First-principles data

According to r2SCAN+rVV10, H at the coincidence interface of Cu(111) with two sheets of 2H-MoS2 (one solute atom per 1.04 nm², matched at 19:12 surface cells, rotated by 6.6°, MoS2 strained by -0.2% and -0.2%) (remark: the same calculation in r2SCAN missed its lab check; an idealized interface, with no sites tried inside the MoS2) has an effect of solute on work of separation, per solute atom, Rice-Wang (positive = cohesion-enhancing, negative = embrittling), Cu-side fracture surface carrying the solute of -0.71 eV and a change in the Griffith work of interfacial separation due to the solute (solute on the Cu fracture surface) of -0.11 J/m².